Computed values

We ran r2SCAN on Mg5Ti13O30 (No. 6) and found that its bulk modulus is 180 GPa.
When the (100) AsTeSe4 surface (No. 12) is calculated with r2SCAN+D4, the surface energy is 0.16 J/m².
When the (111) surface of Sr3In2(AsO4)4 (P21/c) is calculated with r2SCAN, the surface energy is 0.79 J/m².
We ran r2SCAN+rVV10 on CaAl2Se2S2 (Fddd) (no spin) and found that its density is 3.24 g/cm³ and its cohesive energy is 4.56 eV/atom.
We ran HSE06 on ZB gallium arsenide and found that its computed least direct gap is 1.34 eV. Experimentally, it has a band gap of 1.42 eV (sphalerite, 298 K).
When Zr3Ni4Si4 (No. 71) is calculated with r2SCAN, the mean surface energy of the equilibrium shape is 2.094 J/m², the share of the equilibrium shape on its main form of face is 52 %, the flatness of the equilibrium shape is 1.09, the elongation of the equilibrium shape is 1.04, the sphericity of the equilibrium shape is 0.93 and the formation energy of a 5 nm particle is -0.675 eV per atom.
We ran r2SCAN on a neutral vacancy on the oxygen sublattice in clinopyroxene NaScGe2O6 and found that its change of the net moment by a vacancy is 0.00 μB.
When the (130) surface of V2Cr2C3 (Cmcm) (no spin) is calculated with r2SCAN, the work function is 4.39 eV.
We ran the study of a defect (r2SCAN, along one configuration coordinate) on a palladium-for-aluminum substitution in ordered Ga0.125Al0.875N (No. 8) and found that its width of the defect's emission band at half its height, at 300 K is 0.48 eV and its defect's Huang-Rhys factor is 7.0.
When ordered Sr0.8Ca0.2O (No. 12) is calculated with r2SCAN, the density is 4.74 g/cm³, the energy above competing phases is 19 meV/atom and the cohesive energy is 5.34 eV/atom.
We ran r2SCAN on Sr2BiVO6 (No. 36) and found that its formation energy is -2.69 eV per atom.
When LiEr3Ir2 (No. 164) is calculated with r2SCAN, the volume is 19.7 Å³ per atom.